Calculated properties

1. Ru_6 cluster on α-cristobalite SiO2(101) (2.4 OSiMe3/nm², 2.4 OH/nm²), lowest form found, unreacted with the surface: r2SCAN+rVV10 (remark: this method missed its lab check; may include a change of the surface itself; an atom lies within the surface; rests on an intact structure that is metastable against reacting with the surface) binding energy per atom against isolated adatoms (positive if bound) 2.69 eV, energy to detach one atom as an isolated adatom 3.89 eV, energy to split into adsorbed clusters of 4 and 2 atoms 4.97 eV, energy to split into adsorbed clusters of 3 and 3 atoms 4.80 eV